Calculated properties

## Al2Ag5 (space group P-1)
r²SCAN results
formation enthalpy: -0.04 eV per atom

## CoZnGe2O6 (space group P-1)
r²SCAN+U results
4p-projected electron count per Ge site in the occupied bands: 1.0
band center ε_4p − E_VBM of occupied Ge states: -5.20 eV
2p-projected electron count per O site in the occupied bands: 5.1
band center ε_2p − E_VBM of occupied O states: -3.55 eV

## Ni3Cu (space group Pmmn)
r²SCAN results
stiffness coefficient c11: 369 GPa
stiffness coefficient c12: 121 GPa
stiffness coefficient c13: 118 GPa
stiffness coefficient c22: 340 GPa
stiffness coefficient c23: 159 GPa
stiffness coefficient c33: 338 GPa

## Ga3Ni5Si2 (space group Cmcm)
r²SCAN results
average volume of nickel atoms by Bader partitioning: 11.6 Å^3
average volume of gallium atoms by Bader partitioning: 12.9 Å^3
average volume of silicon atoms by Bader partitioning: 12.8 Å^3